DFT results

K₃LuTa₂O₈ (#164)
functional: DFT-LDA
remark: doubtful: it includes the strain energy of another functional's geometry
formation enthalpy: -2.94 eV/atom